Calculated properties

1. breakdown of RhCl(CO)2* into RhCl(CO)* and CO* on an Rh(111) surface carrying a preadsorbed Cl layer of 6.0 atoms per nm², slab area 1.01 × 10⁻¹⁴ cm² per cell: harmonic transition-state theory on optB88-vdW//rev-vdW-DF2 (remark: the same calculation in rev-vdW-DF2 missed its lab check on clean surfaces' barriers; any barrier to entering the layer is left out; may be too fast, as any rise to the separated fragments isn't counted) common logarithm of the reaction probability per surface collision from the gas phase at 300 °C, layer blocking not included 0.0
2. splitting of surface-bound N$_{2}$H$_{4}$ into 2 surface-bound NH$_{2}$ fragments on molybdenum(110) with a pre-existing fluorine coverage of 7.1 atoms per nm², slab cell with a surface area of 1.12 nm²: harmonic transition-state theory on RPBE//rev-vdW-DF2 (remark: the layer rearranges into a higher form than its reference, and a lower one may exist; any barrier to entering the layer is left out) common logarithm of the reaction probability per surface collision from the gas phase at 300 °C, layer blocking not included -1.1
3. reaction Ir(EtCp)(cod)* → Ir(cod)* + (EtCp)* on Ir(111) precovered with 5.6 NH per nm², 1.61 nm² cell, cod: 1,5-cyclooctadiene: harmonic transition-state theory on RPBE//rev-vdW-DF2 (remark: the layer has a lower arrangement that the search missed; the layer rearranges into a higher form than its reference, and a lower one may exist; the search may have missed a lower arrangement of the layer; the path may rise further; only an estimate, as no saddle converged; may be too fast, as any rise to the separated fragments isn't counted) common logarithm of the reaction probability per surface collision from the gas phase at 300 °C, layer blocking not included -34.7
4. reaction Ru(EtCp)(dmpd)* → Ru(cyclo[C(CHCH3)CHCHCHCH])(dmpd)* + H* on Ru(0001) precovered with 3.8 NH per nm², 1.59 nm² cell, dmpd: 2,4-dimethylpentadienyl: harmonic transition-state theory on RPBE//rev-vdW-DF2 (remark: any barrier to entering the layer is left out; may be too fast, as any rise to the separated fragments isn't counted) common logarithm of the reaction probability per surface collision from the gas phase at 300 °C, layer blocking not included -22.2